Calculated properties

According to optB88-vdW//rev-vdW-DF2, Ni(dmap) adsorbed on Ni/Si-terminated NiSi(111) precovered with 10.4 O per nm² (1.54 nm² cell, dmap: 1-dimethylamino-2-propoxide) (remark: the same calculation in rev-vdW-DF2 missed its lab check on clean surfaces; the surface itself rearranges; the layer rearranges into a lower form than its reference; the layer has a lower arrangement that the search missed; may include a further rebuilding of the surface) has a formation energy relative to Ni(s), CH$_4$(g), H$_2$O(g), NH$_3$(g) and H$_2$(g) of 1.37 eV.
At the r²SCAN on r²SCAN+rVV10 geometries level, a surface Hf atom (bonded to 6 O and H; 1.6 Å below the adsorbate-free surface's top heavy atom) beside the adsorbed product of the step O-SiH2(NEt2)* + H2O → O-SiH2(OH)* + HNEt2 (earlier: SiH2(NEt2)2 binds at O-H and loses NEt2 as HNEt2) on surface-hydroxylated m-HfO$_2$(-111) (2.3 OH_t and 2.3 OH_br per nm²) (0.76 nm⁻² coverage) (remark: the product may have lower forms) shows a ground-state partial charge on Hf from Bader analysis of 2.61 e and a Q$_{Bader}$ of Hf (final state, incl. core-hole charge) of 2.73 e.
According to RPBE, diffusion of the Sc vacancy along the coincidence interface of Al3Sc(111) with N-terminated wurtzite AlN(000-1) (lattices matched 4:13 by surface cells, in-plane rotation 13.9°, AlN lattice strained to fit by 3.2% and 3.2%) (remark: the same calculation in r2SCAN missed its lab check; an idealized interface) has a defect segregation energy with respect to bulk Al$_3$Sc (negative = bound) of -0.69 eV.
According to LDA, polar orthorhombic (Pca21) Hf0.5Zr0.5O2 with Sr on 6.25% of the cation sites and compensating vacancies on 3.12% of the O sites ((001) film at 0% biaxial strain, one quasi-random Hf15Zr15Sr2O62 cell, uniform polarization reversal with the polar and spacer layers swapping roles) (remark: not checked against measurements) has a ferroelectric switching barrier of 54.5 meV per formula unit, a relative energy of the reversed state (initial state = 0, dopants not redistributed) of 49.7 meV per formula unit and a P$_s$ = ΔP/2 along the c axis of 39.4 μC/cm2.
At the r2SCAN level, a missing aluminum atom near the interface of Al$_{0.5}$Ga$_{0.5}$N coherently grown on GaN(0001) (1.6 Å into the Al0.5Ga0.5N from interface 1, the Ga face, (0001), of GaN against Al0.5Ga0.5N, at a site bonded to 4 N, Fermi level at the VBM of GaN, against fcc Al) (remark: one site in one model; the defect moves or rebonds away from this site; includes a wider rearrangement of the stack; not checked against measurements) shows a formation energy, charge state +2 of 9.36 eV.
According to binary-encounter-Bethe (BEB) theory on G0W0 levels//ωB97X-D3(BJ), gaseous InF3(SMe2) (name: (dimethyl sulfide)trifluoroindium) (remark: not checked against measurements) has an electron-impact ionization rate constant (Maxwellian EEDF, T$_e$ = 2 eV) of 1.3e-16 m³/s, an electron-impact ionization rate constant (Maxwellian EEDF, T$_e$ = 3 eV) of 1.6e-15 m³/s, an electron-impact ionization rate constant (Maxwellian EEDF, T$_e$ = 5 eV) of 1.4e-14 m³/s and an electron-impact ionization rate constant (Maxwellian EEDF, T$_e$ = 10 eV) of 8.9e-14 m³/s.
At the RPBE on rescaled rev-vdW-DF2 geometries level, a substitutional Rh impurity at a lattice site 2.3 Å beneath the (111) surface of Pt (remark: the same calculation in rev-vdW-DF2 missed its lab check on pure metals) shows a substitution energy E$_{sub}$ (Rh on the Pt site, elemental solid reference states) of -0.06 eV and an E$_{seg}$ (vs. equivalent site 4.6 Å deep, negative when this site is preferred) of 0.00 eV.
At the PBE0-D3(BJ)//ωB97X-D3(BJ) level, the gas-phase conversion of SiCl$_2$F$_2$ to SiClF$_3$ via protonolysis by HF with release of HCl shows an enthalpy of reaction at 298 K of -48.8 kJ/mol.
At the r2SCAN level, O interstitial in an amorphous In-Ga mixed oxide (In:Ga = 1:1 by moles of metal) (site that relaxes to a peroxide ion in charge state 0, with one O bonded to Ga at 1.94 Å and In at 2.27 Å and the second O to two Ga at 1.89 and 2.07 Å, E$_F$ = E$_{CBM}$, μ referenced to ½O$_2$) (remark: a learned potential made the glass; not checked against measurements, and a related check on crystals missed; a single hole may be bound too weakly; one site in one model) shows a formation energy of the defect in the -1 charge state of 0.49 eV.
At the ωB97X-D3(BJ) level, gaseous V(SiMe3)Cl3 (name: trichloro(trimethylsilyl)vanadium) shows a largest chlorine–vanadium–silicon bond angle of 95 degrees.
According to harmonic transition-state theory on RPBE//rev-vdW-DF2, the reaction SiH$_3$Cl* → SiH$_3$* + Cl* on Si-terminated tetragonal MoSi$_2$(112) precovered with 1.8 C$_6$H$_6$ per nm² (simulation cell of 1.65 nm² in the surface plane) (remark: an adsorbed state may be short-lived) has a log10 of the backward rate constant in site⁻¹ s⁻¹ at 300 °C and unit coverages of -1.3.
According to LAK with a full core hole on r²SCAN geometries, an O atom (of a hydroxyl; neighbours Ga at 1.87 Å (which has 5 O), In at 2.18 Å (6 O); H at 0.984 Å; 0.98 Å from the defect) at interstitial H (charge +1; as a hydroxyl; nearest metals Ga at 2.5 Å, Ga at 2.6 Å, In at 2.7 Å, Ga at 2.7 Å and In at 2.9 Å) in a-In-Ga-O (cation ratio In:Ga = 1:2) (broadening of 1 eV, energy axis shifted so the ZnO peak matches experiment) (remark: such values missed their lab check; a learned potential made the glass; includes a lasting rearrangement of the glass) has an O K-edge absorption threshold (taken at a cross-section of 0.25 Mb) of 533.49 eV, an intensity-weighted mean energy of the O K-edge absorption (528–548 eV) of 539.94 eV, an O K-edge XANES peak energy (peak 1 of 4) of 534.6 eV, an absorption peak position E$_{peak}$ at the O K edge (peak 2 of 4) of 536.6 eV, an energy of the 3rd of 4 absorption maxima at the oxygen K edge of 539.6 eV and an oxygen K-edge absorption peak energy (4th of 4 peaks) of 543.8 eV.
According to LDA, tetragonal ZrO$_2$ in P42/nmc with non-compensating O vacancies at 1.56% of the O sites (Zr$_{32}$O$_{63}$ supercell in its lowest-energy orientation, clamped to the 0% biaxially strained (001) plane of the polar phase) (remark: the same calculation in r2SCAN+rVV10 missed its lab check) has a total energy difference with respect to the Pca2_1 ferroelectric film of 21.4 meV per formula unit.
According to HSE06, the vacancy-hafnium pair (V$_{O}$–Hf$_{Al}$) in alpha-alumina (charge 0, spin 1/2, about C1 symmetry, nucleus: Al with 5 O at 1.81 to 2.02 Å, 2.69 Å from the atom with the most spin) (remark: the isotropic part lacks core polarization) has a smallest-magnitude principal value of the ²⁷Al hyperfine tensor of 178 MHz, an intermediate-magnitude principal value of the ²⁷Al hyperfine tensor of 178 MHz and a largest-magnitude principal value of the ²⁷Al hyperfine tensor of 223 MHz.
At the HSE06 on r²SCAN geometries level, a Ga atom (bonded to 5 O; to 6 O without the defect; 3.64 Å from the defect) at interstitial H (charge -1; as a hydroxyl; nearest metals Ga at 2.5 Å, Ga at 2.6 Å, Ga at 2.9 Å, Ga at 3.2 Å and Ga at 3.2 Å) in amorphous Ga2O3 (remark: such values missed their lab check; a learned potential made the glass; it may ionize in a larger cell; metals trap two of the electrons) shows a ⁷¹Ga quadrupolar coupling constant C_Q of 18.2 MHz.
According to r²SCAN+rVV10, the reaction HCl(g) → Cl* + H* (dissociative adsorption; Cl goes to the Al adatom and H to the N rest atom) at an adatom and the nearest rest atom (bare Al and bare N) on clean AlN(000-1)-(2×2) surface with Al adatoms (1.00 nm² slab cell) (remark: not checked against measurements) has a product energy referenced to the separated reactants of -4.27 eV.
According to G0W0@ωB97X-D3(BJ)//ωB97X-D3(BJ), gaseous Zr(SH) (name: (sulfanyl)zirconium) (remark: not checked against measurements; a ground state's spin is unsure) has a binding energy of occupied level 7 counted down from the HOMO, degenerate levels counted once of 21.1 eV, a binding energy of occupied level 8 counted down from the HOMO, degenerate levels counted once of 35.2 eV and a binding energy of occupied level 9 counted down from the HOMO, degenerate levels counted once of 36.7 eV.
According to RPBE//rev-vdW-DF2, the reaction Ir(CH2CHCHCH2)(Cp)* → Ir(CH2CHCHCH2)* + (Cp)* on Ir(211) precovered with 7.7 O per nm² (simulation cell of 1.82 nm² in the surface plane) (remark: the barrier may be too high, as the path starts above the reactants' lowest state; DFT didn't follow the whole path; the reactant is unbound in this method, so this means little) has a barrier height from the adsorbed reactant to the transition state of 2.75 eV.
According to r2SCAN, an O atom (bonded to 1 Ga and 3 Zn; 3.13 Å from the defect) at an O vacancy (charge 0; the missing O was bonded to 1 Ga and 2 Zn; nearest metals Ga at 1.5 Å, Zn at 1.5 Å, Zn at 2.2 Å, Zn at 3.2 Å and Zn at 3.6 Å) in a-Ga-Zn-O (cation ratio Ga:Zn = 1:5) (remark: such values missed their lab check; a learned potential made the glass) has an electric quadrupole coupling constant C_Q of the O-17 nucleus of 1.61 MHz and an asymmetry parameter of the nuclear quadrupole interaction of 0.75.
According to ωB97M-V/SMD//B3LYP-D4, Ge-N scission by HF$_2$⁻ at an oxidized Ge nitride surface (aqueous, cluster model GeF$_3$-NH$_2$) (associative pathway, second alternative to the lowest one located, 3 additional explicit waters, etchant concentration 1 mol/L) (remark: this method missed its lab check; rough, as a constrained structure stands in for a saddle) has a ΔG‡(25 °C, largest rise from reactants or any earlier minimum) of 87.6 kJ/mol.
At the RPBE + harmonic transition-state theory on rescaled rev-vdW-DF2 geometries and vibrations level, inward migration of C at the N-terminated (10-11) surface of ε-TaN (1.2 C atoms per nm², from the lowest-energy adsorption site to the lowest-energy subsurface site at depth ≤ 2.15 Å) (remark: not checked against measurements; rough, as the saddle is mainly a motion of other atoms) shows a lg(k/s⁻¹) at 200 °C of -4.8, a lg(k/s⁻¹) at 300 °C of -1.7 and a lg(k/s⁻¹) at 400 °C of 0.4.
According to r²SCAN+rVV10, a shorted capacitor of tetragonal (P4mm) BaTiO3 (001) between Pt(001) electrodes (17 cation planes thick, ending in BaO, fcc Pt strained to fit the film, abrupt single-domain model, with La in place of all the outermost cations at its top interface, polarized away from the top interface) (remark: the same calculation in HSE06 missed its lab check) has an electron injection barrier at the electrode from which the polarization points away of 1.02 eV, an electron injection barrier at the electrode to which the polarization points of 1.23 eV, a hole Schottky barrier height with polarization pointing away from the interface of 1.22 eV and a hole Schottky barrier height with polarization pointing toward the interface of 1.00 eV.
At the rev-vdW-DF2 level, an ordered monolayer of the phosphonic acid C6H2F5O3P (R-PO(OH)2 → RPO3H* + H*, R = pentafluorophenyl, H* on a surface anion) on clean (001) surface of monoclinic WO$_3$ (molecules packed at 1.84 per nm², 1 to a cell) (remark: this kind of calculation missed its lab check; protons moved, so the layer isn't quite the equation's product) shows a z$_{max}$(molecules) − z$_{max}$(uncoated surface), excluding H atoms of 4.5 Å.
At the G0W0@ωB97X-D3(BJ)//ωB97X-D3(BJ) level, gaseous VH2 (name: vanadium dihydride) (remark: not checked against measurements) shows a binding energy of occupied level 1 counted down from the HOMO, degenerate levels counted once of 8.6 eV, a binding energy of occupied level 2 counted down from the HOMO, degenerate levels counted once of 9.2 eV, a binding energy of occupied level 3 counted down from the HOMO, degenerate levels counted once of 9.4 eV, a binding energy of occupied level 4 counted down from the HOMO, degenerate levels counted once of 9.6 eV, a binding energy of occupied level 5 counted down from the HOMO, degenerate levels counted once of 10.5 eV and a binding energy of occupied level 6 counted down from the HOMO, degenerate levels counted once of 10.8 eV.
According to r2SCAN, Ru-site Au in amorphous Ru$_{72}$B$_{28}$ (site-averaged) (remark: not checked against measurements; a learned potential made the glass) has an E$_f$ of the substitutional defect relative to bulk Au and bulk Ru of 1.14 eV.
According to rev-vdW-DF2, Mo(CH$_3$NCH$_2$)* → Mo* + CH$_3$NCH$_2$* (Mo$_3$Si(110), Si-terminated, precovered with 17.7 Si nm⁻²) (simulation cell of 1.35 nm² in the surface plane) (remark: this method missed its lab check on clean surfaces' barriers; the surface itself rearranges; an adsorbed state may be short-lived; the barrier may be too high, as the path starts above the reactants' lowest state; the search may have missed a lower arrangement of the layer; only an estimate, as no saddle converged) has a transition-state energy relative to the separately adsorbed products of 1.53 eV.
According to r2SCAN, chlorine substituting for oxygen in amorphous InGaZnO$_4$ with a low density of 5.53 g/cm³ (at an O site with original bond lengths of 1.81 and 1.90 Å (Ga–O) and 2.14 Å (In–O)) (remark: a learned potential made the glass; not checked against measurements; one site in one model) has a Fermi level, counted upwards from the conduction band minimum, at which the ion takes two electrons and parts into a neutral O vacancy and a distant ion (charge +1) of 0.45 eV.
At the ωB97X-D3(BJ) level, an intermediate of the gas-phase ligand exchange Mo((CH3)3CN)2(N(CH3)2)2 + BH3 → MoH((CH3)3CN)2(N(CH3)2) + BH2N(CH3)2 (singlet state, old and new bonds both present) shows a Mo-N bond length (bond that breaks during the reaction) of 2.15 Å, a MBO(Mo–N) for the bond broken during the reaction of 0.44, a B-H bond length (bond that breaks during the reaction) of 1.29 Å, a MBO(B–H) for the bond broken during the reaction of 0.67, a Mo-H internuclear distance for the bond formed in going from reactants to products of 1.94 Å and a Mayer bond order of the Mo–H bond formed in the reaction of 0.28.
According to rev-vdW-DF2, Zn(C$_2$H$_5$)$_2$ on the (111) surface of rhodium precovered with 15.9 zinc atoms per nm² (simulation cell of 1.01 nm² in the surface plane) (remark: this method missed its lab check on clean surfaces) has a surface binding energy of the adsorbate, E$_b$ (negative if bound) of -0.46 eV.
At the PBEsol on r²SCAN+rVV10 geometries level, the short-circuited TiN(111)/wz-Al$_{0.67}$Sc$_{0.33}$N(0001)/TiN(111) heterostructure with each electrode terminated by its Ti plane (8 cation planes thick, ordered alloy with zigzag chains of the rarer cation, rock-salt TiN strained to fit the film, single domain, with Mg in place of all the outermost cations at its top interface, polarized toward the top interface) (remark: not checked against measurements; the electrode is strained by up to 5.6%; an interface reacted) shows a top-interface n-type SBH change from its stoichiometric value of -0.58 eV.
According to ωB97M-V//r²SCAN+rVV10, the reaction Zr* + F* + Sn(acac)2(g) → Zr(acac)* + SnF(acac)(g) at a top Zr atom (originally bonded to 6 F; already out on the surface, 6.4 Å from its lattice site) on fluorinated monoclinic ZrO2(-111), with 18.0 F per nm² (in a rebuilt form of the surface, 1.33 nm² cell) (remark: not checked against measurements; includes a rearrangement of the surface; the surface has many rebuilt forms, and lower ones may exist; the surface is metastable, as it has a lower form) has a reaction energy of the ligand's uptake of -1.18 eV.
At the RPBE//rev-vdW-DF2 level, CH$_3$OH(ads) → CH$_2$OH(ads) + H(ads) on Mo(110) at a Cl precoverage of 5.3 nm⁻² (simulation cell of 1.12 nm² in the surface plane) (remark: the barrier may be too high, as the path starts above the reactants' lowest state; any barrier to entering the layer is left out) shows a TS energy vs. gas-phase reactant of 1.17 eV.